Relaxed structures from a DFT study of interstitial H near the interface of SiO2 on the polar faces of Al0.25Ga0.75N

They can include metastable forms and reference structures, such as a clean host or a free molecule. Learned potentials proposed many of the starting structures, and made any amorphous part.

A periodic cell (Al40Ga118H13N150O146Si66, charge +1), relaxed in HSE06:
533
Lattice="11.0371 11.4701 0 -11.9201 11.4701 0 0.8757 -0.6175 24.9292" pbc="T T T"
N 2.274 8.844 0.415
N -2.978 7.174 0.49
N -9.174 8.834 0.455
N -3.386 18.635 0.473
N -6.85 11.053 0.598
N 4.633 11.14 0.582
N -2.07 4.159 0.69
N 3.265 5.667 0.693
N 0.168 6.444 0.699
N -6.052 7.927 0.696
N -2.515 15.624 0.686
N -5.656 16.305 0.713
N 2.859 17.187 0.73
N -0.263 17.905 0.717
N -0.726 9.564 0.846
N 7.804 10.369 0.818
N 5.805 16.364 0.75
N -1.099 1.137 0.929
N 1.027 3.382 0.853
N 5.425 7.907 0.868
N -3.691 10.312 0.853
N -10.033 11.88 0.877
N 1.444 11.885 0.867
N -1.547 12.601 0.935
N -4.685 13.351 0.875
N 6.792 13.384 0.875
N 0.596 14.862 0.861
N -1.161 21.033 0.852
N -7.782 14.148 0.959
N 3.695 14.186 0.959
Ga 4.005 9.415 1.099
Ga -1.183 7.71 1.232
Ga 7.377 8.554 1.235
Ga -7.38 9.292 1.224
Ga -3.885 16.866 1.248
Ga -1.586 19.176 1.246
Ga -0.321 4.699 1.339
Ga -3.445 5.408 1.255
Al 4.989 6.011 1.311
Ga 1.921 7.022 1.257
Ga -4.254 8.504 1.311
Al -10.417 10.061 1.287
Al 1.035 10.073 1.286
Ga -8.169 12.3 1.325
Ga 3.292 12.357 1.331
Ga -0.762 16.163 1.347
Ga 1.493 18.501 1.277
Ga -2.456 2.398 1.411
Ga 2.773 3.936 1.435
Al -1.995 10.854 1.442
Al 9.506 10.87 1.442
Ga -5.123 11.536 1.361
Ga 6.362 11.576 1.368
Ga -2.904 13.859 1.413
Ga 2.345 15.454 1.438
Al 4.584 17.641 1.383
Al 0.596 1.647 1.466
Al 0.15 13.125 1.461
Ga -6.001 14.599 1.505
Ga 5.472 14.649 1.509
Al 5.403 7.998 2.959
N 4.073 9.272 3.123
N -3.438 5.45 3.243
N 4.999 6.193 3.207
N 1.986 7.016 3.244
N -1.197 7.72 3.211
N 7.182 8.497 3.188
N -7.369 9.225 3.225
N 1.104 9.985 3.199
N -3.892 16.926 3.236
N -1.649 19.19 3.219
N 0.662 21.452 3.205
N 0.629 1.642 3.327
N -0.302 4.693 3.284
N -4.314 8.482 3.259
N -2.032 10.795 3.313
N 9.441 10.791 3.312
N -5.143 11.557 3.309
N 6.337 11.556 3.309
N -8.189 12.323 3.294
N 3.287 12.331 3.295
N 0.187 13.115 3.323
N -0.753 16.162 3.291
N 4.569 17.688 3.283
N 1.532 18.484 3.262
N 2.812 3.998 3.364
N -2.945 13.879 3.354
N 8.538 13.875 3.353
N -6.008 14.679 3.414
N 5.472 14.676 3.418
N 2.367 15.471 3.369
Ga -2.081 4.213 3.927
Al 3.265 5.752 3.909
Ga 0.169 6.483 3.874
Ga -2.96 7.222 3.896
Al -6.05 7.988 3.869
Al 2.389 8.762 3.87
Ga -0.696 9.501 3.863
Ga -3.815 10.271 3.919
Ga 7.659 10.274 3.924
Ga -6.901 11.017 3.925
Ga 4.577 11.026 3.917
Ga -9.966 11.796 3.882
Ga 1.508 11.801 3.881
Ga -1.594 12.594 3.931
Ga 9.886 12.594 3.934
Ga -2.528 15.681 3.929
Al -5.598 16.45 3.923
Al 5.884 16.448 3.925
Al 2.825 17.222 3.916
Ga -0.273 17.951 3.881
Ga -3.412 18.691 3.895
Al 1.947 20.229 3.888
Ga -1.134 20.972 3.867
Ga 1.031 3.436 3.95
Ga -4.706 13.34 3.973
Ga 6.775 13.349 3.976
Ga -7.795 14.122 3.953
Ga 3.683 14.134 3.955
Ga 0.589 14.908 3.951
H 5.512 7.909 5.049
N 3.249 5.758 5.811
N 0.199 6.454 5.846
N -2.947 7.247 5.846
N -6.058 8.026 5.779
N 2.421 8.743 5.799
N -0.696 9.512 5.809
N -9.978 11.81 5.825
N 1.501 11.81 5.824
N -5.599 16.449 5.818
N 5.89 16.443 5.818
N 2.796 17.227 5.815
N -3.399 18.722 5.847
N 1.966 20.21 5.813
N -1.143 20.983 5.813
N 0.999 3.445 5.878
N -2.031 4.215 5.871
N -3.85 10.309 5.874
N 7.626 10.299 5.877
N -6.876 11.008 5.887
N 4.601 11 5.879
N -1.597 12.584 5.864
N 9.881 12.582 5.865
N -4.724 13.309 5.905
N 6.754 13.304 5.907
N -7.802 14.12 5.889
N 3.677 14.121 5.89
N 0.555 14.915 5.879
N -2.482 15.69 5.873
N -0.253 17.922 5.852
N 5.431 8.012 6.049
Al 1.938 6.984 6.423
Ga -2.043 10.781 6.448
Al 1.492 18.453 6.424
Ga 0.621 1.621 6.474
Ga 2.781 3.955 6.459
Al -0.29 4.699 6.454
Ga -3.393 5.466 6.517
Ga -1.168 7.744 6.46
Ga -4.298 8.506 6.496
Al -7.331 9.253 6.452
Al 4.111 9.288 6.508
Ga 1.058 10.033 6.456
Ga 9.441 10.784 6.454
Al -5.15 11.555 6.485
Al 6.327 11.554 6.492
Ga -8.218 12.309 6.482
Ga 3.259 12.316 6.481
Ga 0.178 13.093 6.474
Ga -2.934 13.868 6.459
Ga 8.545 13.869 6.46
Ga -6.018 14.65 6.492
Ga 5.46 14.659 6.492
Ga 2.341 15.432 6.458
Al -0.735 16.167 6.456
Ga -3.84 16.936 6.526
Ga 4.575 17.719 6.502
Ga -1.607 19.213 6.463
Ga 0.62 21.502 6.458
Ga 5.001 6.181 6.588
Ga 7.242 8.521 6.581
N -0.29 4.669 8.335
N 1.94 6.963 8.323
N -0.735 16.137 8.337
N 1.492 18.432 8.324
N 0.653 1.577 8.414
N 2.813 3.922 8.392
N -1.194 7.771 8.404
N -7.296 9.231 8.363
N 4.175 9.238 8.401
N -10.41 10.094 8.42
N 1.073 10.092 8.419
N -2.035 10.767 8.381
N 9.441 10.766 8.387
N -5.155 11.577 8.379
N 6.322 11.574 8.385
N -8.244 12.356 8.433
N 3.236 12.354 8.432
N 0.213 13.046 8.414
N -2.939 13.855 8.374
N 8.54 13.854 8.375
N -6.05 14.699 8.443
N 5.429 14.698 8.442
N 2.371 15.39 8.389
N -1.641 19.24 8.408
N -3.438 5.444 8.466
N -6.413 6.246 8.493
N 5.059 6.233 8.547
N -4.339 8.481 8.458
N 7.151 8.486 8.515
N -3.885 16.917 8.476
Ga 0.125 6.464 8.939
Ga 2.376 8.757 8.939
Al -7.8 14.147 8.943
Al 3.678 14.148 8.94
Ga -0.318 17.932 8.939
Ga 1.945 20.231 8.914
Ga 1.034 3.389 9.037
Ga -2.058 4.166 9.015
Ga -3.815 10.282 8.999
Ga 7.668 10.294 9.031
Ga -6.913 11.041 9.023
Ga 4.565 11.05 9.048
Al -9.96 11.839 9.047
Al 1.52 11.839 9.049
Ga -1.606 12.571 8.971
Ga 9.873 12.572 8.974
Ga -4.707 13.377 9.023
Ga 6.771 13.381 9.024
Ga 0.594 14.86 9.035
Ga -2.5 15.634 9.019
Ga 2.84 17.155 9.028
Ga 3.266 5.679 9.061
Ga -2.959 7.24 9.102
Al -6.051 8.008 9.148
Ga -0.698 9.539 9.077
Al 5.883 16.423 9.134
Ga -3.392 18.704 9.134
Ga -1.138 21.008 9.082
Al 5.426 8.008 9.183
Al -5.593 16.412 9.163
N -7.83 14.197 10.777
N 3.648 14.196 10.774
N 1.922 20.158 10.847
N -2.042 4.104 10.924
N 0.158 6.487 10.86
N 2.357 8.683 10.869
N -3.78 10.291 10.914
N 7.701 10.297 10.94
N -1.617 12.585 10.871
N 9.861 12.585 10.874
N -2.485 15.575 10.927
N -0.281 17.957 10.861
N 0.992 3.308 10.979
N 3.197 5.722 11.036
N -2.94 7.242 11.04
N -6.944 11.022 11.009
N 4.534 11.026 11.027
N -9.925 11.857 10.996
N 1.556 11.858 10.998
N -4.663 13.383 10.97
N 6.815 13.385 10.972
N 0.552 14.778 10.977
N 2.766 17.193 11.009
N -6.131 8.078 11.137
N -0.648 9.581 11.073
N -5.602 16.396 11.114
N 5.876 16.403 11.094
N -3.377 18.709 11.067
N -1.088 21.05 11.079
Al 1.87 6.951 11.206
N 5.345 8.079 11.162
Al 1.439 18.423 11.17
Ga -0.281 4.671 11.519
Ga -2.044 10.832 11.541
Ga -5.123 11.58 11.514
Ga 6.355 11.588 11.533
Ga -8.115 12.468 11.493
Ga 3.364 12.475 11.508
Al -2.894 13.837 11.547
Al 8.585 13.839 11.547
Ga -0.72 16.141 11.52
Al 0.55 1.537 11.553
Al -7.533 9.333 11.65
Ga -10.295 10.05 11.57
Ga 1.176 10.055 11.577
Ga 9.442 10.834 11.556
Al 0.109 13.008 11.551
Ga -6.097 14.545 11.585
Ga 5.38 14.554 11.572
Ga 2.308 15.363 11.642
Ga 2.746 3.884 11.656
Ga -3.315 5.407 11.658
Ga -1.145 7.739 11.735
Ga -4.257 8.541 11.678
Ga 7.225 8.543 11.698
Al 3.942 9.337 11.669
Ga -3.755 16.871 11.675
Ga -1.576 19.207 11.748
Ga 4.974 6.213 11.813
Ga 4.534 17.688 11.795
O -6.851 13.456 13.032
O 4.627 13.457 13.027
O -8.791 9.73 13.102
O 2.684 9.738 13.115
O 0.234 0.94 13.165
H 2.795 3.761 13.178
O -0.205 12.409 13.163
O -2.598 13.603 13.236
O 8.878 13.603 13.236
H 2.361 15.251 13.165
O -0.097 5.151 13.252
H -0.929 7.852 13.253
O -4.982 11.399 13.282
O 6.496 11.405 13.3
O -0.543 16.615 13.255
H -1.355 19.324 13.265
O -2.783 5.251 13.371
O -3.949 8.918 13.443
O -3.229 16.707 13.386
O 7.529 8.922 13.463
O 4.974 6.047 13.636
O 4.531 17.521 13.621
O -2.396 11.04 13.714
O 9.084 11.043 13.725
Si -1.619 12.549 13.944
Si 9.859 12.553 13.948
Si -3.98 10.409 14.029
Si 7.5 10.414 14.043
Si -1.397 5.237 14.185
Si -1.839 16.7 14.192
O 3.256 7.688 14.635
Si -6.719 13.739 14.644
Si 4.756 13.738 14.64
O 2.826 19.165 14.639
Si -8.475 9.275 14.682
Si 3.002 9.271 14.69
O -5.546 14.881 14.775
O 5.931 14.876 14.777
O -7.091 10.044 14.919
O 4.393 10.027 14.926
Si 4.127 6.353 14.97
Si 3.69 17.823 14.96
O -8.192 14.177 15.149
O 3.283 14.181 15.138
O -1.312 4 15.214
O 2.992 5.218 15.24
O -1.395 6.548 15.171
O -1.753 15.468 15.225
O 2.549 16.692 15.225
O -1.837 18.016 15.172
O -0.848 1.457 15.481
O -4.556 10.475 15.55
O -1.288 12.922 15.477
O 6.922 10.482 15.563
O -6.309 12.482 15.555
O 5.153 12.477 15.553
O 1.155 3.225 15.684
O 0.713 14.693 15.685
Si 2.686 3.739 15.822
O -9.6 9.55 15.81
O 1.879 9.544 15.82
Si 2.243 15.214 15.813
O -3.735 5.581 15.889
Si -6.101 10.915 15.851
Si 5.373 10.913 15.855
O -4.18 17.057 15.892
Si -0.41 2.949 16.006
Si -0.851 14.411 16.008
Si -4.807 15.542 16.066
Si 6.674 15.538 16.067
O -6.444 6.565 16.33
O 5.027 6.574 16.339
Si -2.541 6.658 16.286
Si -2.983 18.131 16.284
O -2.846 8.254 16.527
O 8.634 8.257 16.524
O -0.564 9.643 16.649
O -1.004 21.116 16.645
O -3.788 14.483 16.735
O 7.694 14.479 16.734
O -6.002 15.735 17.146
Si 0.961 9.384 17.163
O 5.482 15.733 17.151
Si 0.523 20.859 17.155
Si 9.47 9.384 17.349
O -6.574 10.568 17.348
O 2.967 3.78 17.391
Si -2.011 9.381 17.354
O 4.896 10.569 17.351
O 2.532 15.262 17.378
O -0.86 3.051 17.569
O -2.872 10.73 17.634
O 8.611 10.734 17.631
O -1.303 14.508 17.572
Si 5.575 5.758 17.664
O -2.024 6.165 17.739
Si 5.139 17.228 17.662
O -2.468 17.637 17.738
O 1.074 7.926 17.911
O 0.638 19.403 17.903
Si -2.414 2.962 18.069
Si -2.858 14.427 18.07
O -10.052 10.53 18.231
O 1.426 10.526 18.235
O -4.569 6.271 18.49
O 6.904 6.269 18.49
Si 3.122 4.599 18.749
O 4.377 5.626 18.729
Si 2.68 16.077 18.739
O 3.938 17.101 18.725
O -2.043 20.378 18.848
Si -3.06 5.768 18.919
O -1.602 8.907 18.851
Si -6.544 11.001 18.903
Si 4.936 11.006 18.903
O -3.058 13.051 18.867
O 8.432 13.054 18.865
Si -3.506 17.236 18.913
O 1.817 5.528 18.978
Si -3.45 11.499 18.96
Si 8.031 11.505 18.955
O 1.375 17.006 18.969
O -2.905 4.157 19.063
O -7.428 12.349 19.111
O 4.047 12.351 19.114
O -3.345 15.626 19.062
O -5.019 11.379 19.186
O 6.46 11.391 19.177
Si 1.376 7.054 19.27
Si 0.935 18.531 19.263
O 3.392 3.419 19.807
O -7.034 9.717 19.784
O 4.46 9.718 19.79
Si -10.234 11.086 19.755
Si 1.246 11.083 19.759
O 2.934 14.893 19.794
O 2.104 1.163 19.96
O 2.608 7.796 20.005
O 1.663 12.629 19.968
O 2.157 19.27 20.015
Si -8.335 13.311 20.067
Si 3.14 13.319 20.063
Si -1.524 9.835 20.185
Si 9.952 9.841 20.178
O -0.28 10.853 20.195
O 11.194 10.859 20.186
O -2.578 6.485 20.279
O 0.095 6.889 20.269
O -2.81 10.789 20.269
O 8.663 10.788 20.265
O -3.032 17.961 20.273
O -0.356 18.365 20.252
Si -8.213 9.094 20.711
Si 3.273 9.089 20.701
O 2.153 10.245 20.799
O -9.335 10.252 20.803
Si -1.301 7.12 21.046
Si -1.749 18.597 21.025
O -1.446 8.71 21.321
O -1.901 20.184 21.316
O -7.581 13.345 21.494
O 3.903 13.376 21.484
O -6.129 11.197 22.094
O 5.335 11.227 22.095
O -7.842 8.65 22.237
O 3.646 8.632 22.23
O -1.837 17.931 22.536
O -1.384 6.456 22.557
Si -6.676 12.611 22.583
Si 4.797 12.651 22.586
O 5.376 4.199 23.212
O 1.528 7.334 23.244
O -5.328 8.63 23.174
O 4.92 15.662 23.241
O 0.009 4.282 23.294
O 2.766 4.747 23.283
O -0.443 15.769 23.295
O 1.119 18.782 23.267
O -1.261 1.921 23.391
O -2.69 4.101 23.393
O -4.075 6.251 23.408
O 6.105 8.68 23.428
O -5.48 13.392 23.358
O -1.716 13.397 23.386
O 6 13.41 23.37
O -3.133 15.589 23.378
O 2.328 16.165 23.358
O 1.571 0.882 23.519
O 7.399 6.285 23.488
Si 2.673 8.4 23.523
Ga -5.45 10.366 23.532
Ga 6.051 10.46 23.539
O 7.804 10.924 23.52
O 1.102 12.367 23.526
O 4.716 6.603 23.622
O -2.743 8.326 23.579
O 8.742 8.336 23.595
O 2.017 9.892 23.649
O -1.137 10.347 23.641
O 10.374 10.353 23.607
O -3.709 10.902 23.588
O 4.243 18.079 23.555
Si 2.268 19.846 23.556
Ga 1.194 5.583 23.665
Si -2.519 6.741 23.678
O -9.456 9.861 23.688
O -7.778 12.118 23.741
O 3.681 12.158 23.733
Ga -4.886 15.142 23.693
Ga 6.586 15.19 23.727
Ga 0.772 17.038 23.688
Si -2.943 18.216 23.671
Si -1.26 3.465 23.802
Si 4.211 5.061 23.822
Si -5.321 7.23 23.85
Si -1.705 14.94 23.796
Ga -0.175 0.6 23.874
Ga -0.643 12.064 23.882
Si 3.775 16.546 23.858
Si 6.158 7.231 23.964
Si -2.608 9.849 24.013
Si 8.898 9.879 23.973
Si -9.187 11.41 24.048
Si 2.28 11.436 24.037
H 1.929 2.734 24.759
H 0.088 9.048 24.757
H -3.844 12.698 24.781
H 7.633 12.741 24.781
H 1.501 14.226 24.767
H -0.332 20.51 24.761
H -6.82 13.56 24.875
H 4.661 13.599 24.875
